ZnAlON (No. 26), antisite O on the N sublattice, in equilibrium with the phases into which the crystal would decompose | r²SCAN with HSE06 band edges | formation energy ΔEf with the Fermi level at the center of the bandgap: 0.12 eV
La3SbO3 (No. 12), F substituting for O, site 4i at 0.31 0 0.59, in the growth that favours it most | r²SCAN with HSE06 band edges | formation energy ΔEf with the Fermi level at the center of the bandgap: 0.67 eV
ordered CdTe0.75Se0.25 (No. 160), Mn substituting for Cd, site 3a at 0 0 0.74, in the growth that favours it most | r²SCAN+rVV10 with HSE06 band edges | formation energy ΔEf with the Fermi level at the center of the bandgap: 0.27 eV
ordered Cd0.5Zn0.5Se (No. 115), Cd self-interstitial, in the growth that favours it most | r²SCAN+rVV10 with HSE06 band edges (remark: further charges may be stable) | formation energy ΔEf with the Fermi level at the center of the bandgap: 0.98 eV
Ba2LaTaO6 (No. 14), antisite Ba on the La sublattice, in the growth that favours it most | r²SCAN with HSE06 band edges (remark: further charges may be stable) | formation energy ΔEf with the Fermi level at the center of the bandgap: -0.26 eV
Sr6SeS5 (No. 12), Se self-interstitial, in the growth that favours it most | r²SCAN+rVV10 with HSE06 band edges | formation energy ΔEf with the Fermi level at the center of the bandgap: 1.62 eV
HgIn4As4Se (No. 160), Mn substituting for In, site 3a at 0 0 0.6, in the growth that favours it most | r²SCAN+rVV10 with HSE06 band edges | formation energy ΔEf with the Fermi level at the center of the bandgap: 1.18 eV
orthorhombic aluminum molybdate, Nb substituting for Mo, site 8d at 0.15 0.1 0.38, in the growth that favours it most | r²SCAN with HSE06 band edges | formation energy ΔEf with the Fermi level at the center of the bandgap: 1.64 eV
K2TiO3 (Cmcm), Al on Ti's site, in the growth that favours it most | r²SCAN with HSE06 band edges | formation energy ΔEf with the Fermi level at the center of the bandgap: 0.75 eV
BaNb2O6 (barium metaniobate) (No. 55), W substituting for Nb, in the growth that favours it most | r²SCAN with HSE06 band edges (remark: further charges may be stable) | formation energy ΔEf with the Fermi level at the center of the bandgap: -1.09 eV
BaZr4(PO4)6 (R-3), Ba on Zr's site, site 6c at 0 0 0.15, in the growth that favours it most | r²SCAN with HSE06 band edges (remark: further charges may be stable) | formation energy ΔEf with the Fermi level at the center of the bandgap: 1.89 eV
defect spinel Zn2Ti3O8, Nb substituting for Ti, in the growth that favours it most | r²SCAN with HSE06 band edges (remark: further charges may be stable) | formation energy ΔEf with the Fermi level at the center of the bandgap: -1.22 eV
LaTmO3 (Pnma), La on Tm's site, in the growth that favours it most | r²SCAN with HSE06 band edges (remark: further charges may be stable) | formation energy ΔEf with the Fermi level at the center of the bandgap: 0.99 eV
Hf2ON2 (No. 1), Fe substituting for Hf, site 1a at 0.53 0.76 0.72, in the growth that favours it most | r²SCAN with HSE06 band edges (remark: further charges may be stable) | formation energy ΔEf with the Fermi level at the center of the bandgap: 2.87 eV
Zn3Se2S (No. 9), Se self-interstitial, in the growth that favours it most | r²SCAN with HSE06 band edges | formation energy ΔEf with the Fermi level at the center of the bandgap: 2.54 eV
CaMg3SiN4 (No. 88), O substituting for N, site 16f at 0.09 0.42 0.18, in the growth that favours it most | r²SCAN with HSE06 band edges | formation energy ΔEf with the Fermi level at the center of the bandgap: 0.38 eV
Bi6Ti3TeO18 (No. 1), Al substituting for Ti, site 1a at 0.19 0.05 0.42, in the growth that favours it most | r²SCAN with HSE06 band edges (remark: further charges may be stable) | formation energy ΔEf with the Fermi level at the center of the bandgap: 0.63 eV
InGa2N3 (No. 36), O substituting for N, site 4a at 0 0.19 0.59, in equilibrium with the phases into which the crystal would decompose | r²SCAN with HSE06 band edges | formation energy ΔEf with the Fermi level at the center of the bandgap: -0.26 eV
GaNbO4 (gallium niobate) (No. 12), O monovacancy, site 4i at 0.14 0 0.02, in the growth that favours it most | r²SCAN with HSE06 band edges | formation energy ΔEf with the Fermi level at the center of the bandgap: -0.01 eV
CdGaAsS (No. 160), Gd substituting for Cd, in the growth that favours it most | r²SCAN with HSE06 band edges (remark: further charges may be stable) | formation energy ΔEf with the Fermi level at the center of the bandgap: 1.38 eV
Sm2O2(CN2) (No. 164), antisite N on the O sublattice, in the growth that favours it most | r²SCAN with HSE06 band edges | formation energy ΔEf with the Fermi level at the center of the bandgap: 1.14 eV
HfZrO4 (Cmmm), Fe on Hf's site, in the growth that favours it most | r²SCAN with HSE06 band edges | formation energy ΔEf with the Fermi level at the center of the bandgap: 0.28 eV
Li7NbO6 (No. 146), Cl substituting for O, site 9b at 0.05 0.35 0.93, in the growth that favours it most | r²SCAN with HSE06 band edges (remark: further charges may be stable; The perfect crystal gains by a distortion that a defect or a carrier set off in another calculation, so it is probably unstable at 0 K, and these numbers are for the undistorted form) | formation energy ΔEf with the Fermi level at the center of the bandgap: 0.50 eV
Mg3ZnO4 (P-43m), Co on Mg's site, in the growth that favours it most | r²SCAN with HSE06 band edges (remark: further charges may be stable) | formation energy ΔEf with the Fermi level at the center of the bandgap: 0.02 eV